DFT results

crystal, space group, method, result
Li3LuO3, R-3c, "HSE06, on r2SCAN's cells", dE_g/dP (HSE06) 21.4 meV per GPa; volume deformation potential aV of the HSE06 bandgap -2.37 eV
Ca2C3, P21/c, "HSE06, on r2SCAN's cells", dE_g/dP (HSE06) 1.4 meV per GPa